First-principles data

compound  system  functional  remark  calculated bandgap shift upon doping, measured between the host-like band edges [eV]
Zn2SnO4 (P4122) with Ti on 6.25% of the Sn sites (7.7×10²⁰ cm⁻³)  periodic array of neutral dopants, at the undoped r2SCAN lattice, no spin-orbit coupling  DFT (r2SCAN)  the same calculation in HSE06 missed its lab check  0.083
InAlP2 (P-4m2) with Ge on 6.25% of the In sites (6.8×10²⁰ cm⁻³)  ordered alloy, periodic array of neutral dopants, at the undoped r2SCAN lattice, no spin-orbit coupling  LAK on r²SCAN geometries  not checked against measurements; other states lie between the host-like edges  -0.026
2H-MoTe2 (P63/mmc) with Tc on 4.17% of the Mo sites (5.4×10²⁰ cm⁻³)  bulk layered crystal, periodic array of neutral dopants, at the undoped r2SCAN+rVV10 lattice, site symmetry mm2, no spin-orbit coupling  LAK on r²SCAN+rVV10 geometries  not checked against measurements; another form is close in energy, and other methods may prefer it; other states lie between the host-like edges  0.003
InAs (F-43m) with Al on 3.12% of the In sites (5.6×10²⁰ cm⁻³)  periodic array of neutral dopants, at the undoped r2SCAN+rVV10 lattice, no spin-orbit coupling  DFT (r2SCAN)  the same calculation in HSE06 missed its lab check  0.032
InAlP₂ (P-4m2) doped with magnesium to 3.4×10²⁰ cm⁻³ (3.12% of the aluminum sites)  ordered alloy supercell, periodic charge-neutral doping, pristine r2SCAN lattice constants, SOC not included  DFT (r2SCAN)  the same calculation in HSE06 missed its lab check  -0.011
heavily C-doped AlN (P6₃mc) at a doping level of 6.7×10²⁰ cm⁻³ (1.39% of Al replaced)  neutral dopants repeated periodically, r2SCAN lattice constants of the undoped host, site symmetry m (Cs), SOC neglected  TASK on r²SCAN geometries  not checked against measurements; another form is close in energy, and other methods may prefer it; other states lie between the host-like edges  -0.192
AlSb (F-43m) with 6.25% of the Sb atoms replaced by Se (1.1×10²¹ cm⁻³)  without spin-orbit coupling, r2SCAN+rVV10 cell size and shape kept as before doping, periodically spaced neutral dopants  LAK on r²SCAN geometries  the same calculation in HSE06 missed its lab check  -0.025
2H-MoS2 (P63/mmc) with Os on 4.17% of the Mo sites (7.7×10²⁰ cm⁻³)  bulk layered crystal, periodic array of neutral dopants, at the undoped r2SCAN+rVV10 lattice, site symmetry mm2, no spin-orbit coupling  TASK on r²SCAN+rVV10 geometries  not checked against measurements; other states lie between the host-like edges; the band edge that is followed isn't the host's outermost in this method  0.089
GaAlAs₂ (P-4m2) doped with magnesium to 3.4×10²⁰ cm⁻³ (3.12% of the aluminum sites)  ordered alloy supercell, periodic charge-neutral doping, pristine r2SCAN lattice constants, SOC not included  LAK on r²SCAN geometries  the same calculation in HSE06 missed its lab check  -0.033
2H-MoSe₂ (P63/mmc) containing 2.0×10²¹ cm⁻³ substitutional Te_Se defects (6.25% of Se sites)  layered bulk, neutral dopants in a periodic supercell, undoped r2SCAN+rVV10 lattice parameters, without SOC  LAK on r²SCAN+rVV10 geometries  the same calculation in HSE06 missed its lab check  -0.048
O-doped cubic BN (F-43m) with 6.25% of the N sites substituted (5.3×10²¹ cm⁻³)  without spin-orbit coupling, periodic arrangement of neutral dopant atoms, undoped bulk r2SCAN cell dimensions  DFT (r2SCAN)  the same calculation in HSE06 missed its lab check  0.052
Ta-doped cubic SrTiO₃ (Pm-3m) with 6.25% of the Ti sites substituted (1.0×10²¹ cm⁻³)  without spin-orbit coupling, periodic arrangement of neutral dopant atoms, undoped bulk r2SCAN cell dimensions  DFT (r2SCAN)  the same calculation in HSE06 missed its lab check; forms that distort the whole host were lower  0.127
F-doped 2H-MoSe₂ (P63/mmc) with 1% of Se sites substituted (3.2×10²⁰ cm⁻³)  bulk layered host, neutral dopants in periodic supercell geometry, lattice held at undoped r2SCAN+rVV10 values, site sym. m, w/o SOC  LAK on r²SCAN+rVV10 geometries  not checked against measurements; another form is close in energy, and other methods may prefer it; other states lie between the host-like edges  0.002
crystalline InGaZnO₄ (R3m) at a substitutional Y doping level of 1.4×10²¹/cm³ (Ga-site fraction 11.1%)  crystalline, separate Ga and Zn layers, periodic dopants (q = 0), undoped r2SCAN cell, w/o SOC  HSE06 on r²SCAN geometries  this method missed its lab check  0.104
InGaZnO4 (R3m) with Sb on 11.1% of the Zn sites (1.4×10²¹ cm⁻³)  crystal with Ga and Zn in separate layers, periodic array of neutral dopants, at the undoped r2SCAN lattice, site symmetry m, no spin-orbit coupling  TASK on r²SCAN geometries  the same calculation in HSE06 missed its lab check; another form is close in energy, and other methods may prefer it  0.514
Ge (Fd-3m) with V on 3.12% of the Ge sites (1.4×10²¹ cm⁻³)  periodic array of neutral dopants, at the undoped r2SCAN lattice, no spin-orbit coupling, conduction band edge taken at L  HSE06 on r²SCAN geometries  this method missed its lab check; the band edge that is followed isn't the host's outermost in this method  0.292
BP (F-43m) with 6.25% of the B atoms replaced by C (2.7×10²¹ cm⁻³)  without spin-orbit coupling, periodic arrangement of neutral dopant atoms, undoped bulk r2SCAN cell dimensions  LAK on r²SCAN geometries  the same calculation in HSE06 missed its lab check  -0.086
SiGe:Zn (F-43m, N_Zn = 7.3×10²⁰ cm⁻³, 3.12% of Si sites)  ordered alloy supercell, periodic charge-neutral doping, pristine r2SCAN lattice constants, SOC not included  DFT (r2SCAN)  the same calculation in HSE06 missed its lab check  -0.173
lanthanum-doped In₂O₃ (Ia-3) containing 4.8×10²⁰ cm⁻³ of substitutional La_In (1.56% of that sublattice)  periodically repeated neutral dopants, site with 6 O neighbors and point symmetry 2, r2SCAN lattice constants of the pristine host, no SOC  TASK on r²SCAN geometries  the same calculation in HSE06 missed its lab check; another form is close in energy, and other methods may prefer it  0.066
AlP:Si (F-43m, N_Si = 7.6×10²⁰ cm⁻³, 3.12% of Al sites)  without spin-orbit coupling, periodic arrangement of neutral dopant atoms, undoped bulk r2SCAN cell dimensions  DFT (r2SCAN)  the same calculation in HSE06 missed its lab check  -0.025
2H-WS2 (P63/mmc) with Se on 6.25% of the S sites (2.3×10²¹ cm⁻³)  bulk layered crystal, periodic array of neutral dopants, at the undoped r2SCAN+rVV10 lattice, no spin-orbit coupling  LAK on r²SCAN+rVV10 geometries  the same calculation in HSE06 missed its lab check  -0.022
α-Ga2O3 (R-3c) with In on 3.12% of the Ga sites (1.3×10²¹ cm⁻³)  periodic array of neutral dopants, at the undoped r2SCAN lattice, no spin-orbit coupling  HSE06 on r²SCAN geometries  this method missed its lab check  0.009